Computed values

With r²SCAN, we obtain for the V_O defect in o-HfO2 [Pca21, no. 29] (O site in a shell of 4 Hf, mean radius 2.18 Å, charge states 0 and -1 with net moments of 0 μB and 1 μB respectively) (remark: such energies were too low in their lab check) a vertical excitation energy from the defect level to the CBM, initial charge state -1 of 1.28 eV and a vertical photoluminescence energy for hole capture at charge -1 of 3.66 eV.